PBE0 gives brunogeierite (iron orthogermanate) (cell and ions relaxed in r2SCAN+U) a computed bandgap of 2.9 eV. Experiment gives it an optical gap of 2.3 eV (spinel, single crystal, approximate, optical absorption edge). MS2 gives TbVO4 [I41/amd] (remark: 4f levels left out) a computed bandgap of 3.2 eV.